First-principles data

Au$_2$AgSn [Pmmn, no. 59]; r²SCAN; ε$_2$ at 3 eV excluding the intraband (Drude) term: 10; ε$_2$ at 5 eV excluding the intraband (Drude) term: 4.5
Co2CuAl3 [P4/mmm]; r²SCAN; ε$_2$ at 3 eV excluding the intraband (Drude) term: 13; ε$_2$ at 5 eV excluding the intraband (Drude) term: 10
Sr$_2$Au$_3$Al$_4$Sb [P$\bar{4}$m2, no. 115]; r²SCAN; ε$_2$ at 0.5 eV excluding the intraband (Drude) term: 85; ε$_2$ at 0.75 eV excluding the intraband (Drude) term: 64; ε$_2$ at 1 eV excluding the intraband (Drude) term: 40; ε$_2$ at 1.25 eV excluding the intraband (Drude) term: 23; ε$_2$ at 1.5 eV excluding the intraband (Drude) term: 16; ε$_2$ at 2 eV excluding the intraband (Drude) term: 12
KPt$_5$Ge$_2$ [Immm, no. 71]; r²SCAN; ε$_2$ at 0.5 eV excluding the intraband (Drude) term: 31; ε$_2$ at 0.75 eV excluding the intraband (Drude) term: 36; ε$_2$ at 1 eV excluding the intraband (Drude) term: 28; ε$_2$ at 1.25 eV excluding the intraband (Drude) term: 27; ε$_2$ at 1.5 eV excluding the intraband (Drude) term: 27; ε$_2$ at 2 eV excluding the intraband (Drude) term: 21
KTiS$_2$ [R3m, no. 160]; r²SCAN; ε$_2$ at 0.5 eV excluding the intraband (Drude) term: 24; ε$_2$ at 0.75 eV excluding the intraband (Drude) term: 7.9; ε$_2$ at 1 eV excluding the intraband (Drude) term: 2.5; ε$_2$ at 1.25 eV excluding the intraband (Drude) term: 0.57; ε$_2$ at 1.5 eV excluding the intraband (Drude) term: 0.11; ε$_2$ at 2 eV excluding the intraband (Drude) term: 0.61
TlNiAtO6 [P312]; r2SCAN+U; ε$_2$ at 3 eV excluding the intraband (Drude) term: 3.6; ε$_2$ at 5 eV excluding the intraband (Drude) term: 4.0
Ba2Pt2Cu [Immm]; r²SCAN; ε$_2$ at 3 eV excluding the intraband (Drude) term: 11; ε$_2$ at 5 eV excluding the intraband (Drude) term: 5.7
SrBiAs [Cmcm, no. 63]; r2SCAN+rVV10; ε$_2$ at 3 eV excluding the intraband (Drude) term: 5.7; ε$_2$ at 5 eV excluding the intraband (Drude) term: 7.7
Ac$_2$AuO$_2$ [I4/mmm, no. 139]; r²SCAN; ε$_2$ at 0.5 eV excluding the intraband (Drude) term: 2.8; ε$_2$ at 0.75 eV excluding the intraband (Drude) term: 2.3; ε$_2$ at 1 eV excluding the intraband (Drude) term: 1.9; ε$_2$ at 1.25 eV excluding the intraband (Drude) term: 1.7; ε$_2$ at 1.5 eV excluding the intraband (Drude) term: 1.0; ε$_2$ at 2 eV excluding the intraband (Drude) term: 0.11
La2Mg3Cu2 [C2/m]; r²SCAN; ε$_2$ at 0.5 eV excluding the intraband (Drude) term: 83; ε$_2$ at 0.75 eV excluding the intraband (Drude) term: 61; ε$_2$ at 1 eV excluding the intraband (Drude) term: 47; ε$_2$ at 1.25 eV excluding the intraband (Drude) term: 31; ε$_2$ at 1.5 eV excluding the intraband (Drude) term: 24; ε$_2$ at 2 eV excluding the intraband (Drude) term: 20
ZrTi$_2$Zn [P4/mmm, no. 123]; r²SCAN; ε$_2$ at 3 eV excluding the intraband (Drude) term: 17; ε$_2$ at 5 eV excluding the intraband (Drude) term: 6.8
Pd5GeBi [P4/mmm]; r²SCAN; ε$_2$ at 0.5 eV excluding the intraband (Drude) term: 67; ε$_2$ at 0.75 eV excluding the intraband (Drude) term: 47; ε$_2$ at 1 eV excluding the intraband (Drude) term: 38; ε$_2$ at 1.25 eV excluding the intraband (Drude) term: 33; ε$_2$ at 1.5 eV excluding the intraband (Drude) term: 33; ε$_2$ at 2 eV excluding the intraband (Drude) term: 20
CaPd$_2$InGa [P4/nmm, no. 129]; r²SCAN; ε$_2$ at 0.5 eV excluding the intraband (Drude) term: 88; ε$_2$ at 0.75 eV excluding the intraband (Drude) term: 54; ε$_2$ at 1 eV excluding the intraband (Drude) term: 32; ε$_2$ at 1.25 eV excluding the intraband (Drude) term: 23; ε$_2$ at 1.5 eV excluding the intraband (Drude) term: 16; ε$_2$ at 2 eV excluding the intraband (Drude) term: 9.3
Ba2Pd4Sn3 [Cmce]; r²SCAN; ε$_2$ at 0.5 eV excluding the intraband (Drude) term: 88; ε$_2$ at 0.75 eV excluding the intraband (Drude) term: 48; ε$_2$ at 1 eV excluding the intraband (Drude) term: 28; ε$_2$ at 1.25 eV excluding the intraband (Drude) term: 21; ε$_2$ at 1.5 eV excluding the intraband (Drude) term: 16; ε$_2$ at 2 eV excluding the intraband (Drude) term: 11
YPd3Al2 [P63/mmc]; r²SCAN; ε$_2$ at 3 eV excluding the intraband (Drude) term: 6.2; ε$_2$ at 5 eV excluding the intraband (Drude) term: 7.1
HfRh3Zn2 [P-3m1]; r²SCAN; ε$_2$ at 0.5 eV excluding the intraband (Drude) term: 32; ε$_2$ at 0.75 eV excluding the intraband (Drude) term: 32; ε$_2$ at 1 eV excluding the intraband (Drude) term: 31; ε$_2$ at 1.25 eV excluding the intraband (Drude) term: 28; ε$_2$ at 1.5 eV excluding the intraband (Drude) term: 24; ε$_2$ at 2 eV excluding the intraband (Drude) term: 20